K4NpO2(SO4)2Cl [P2/c] by HSE06 -> theoretical band gap 4.1 eV
SnAlMg4 [P4/mmm] by r²SCAN -> first-neighbor distance r(Mg–Al) 2.87 Å, first-neighbor distance r(Mg–Sn) 2.93 Å